DFT results

Crystal & Space group & System & Method & Calculated band gap [eV] \\
\hline
MgIn2SiN4 & I-42m & +0.8% biaxial strain in the (001) plane & DFT (LDA) & 1.41 \\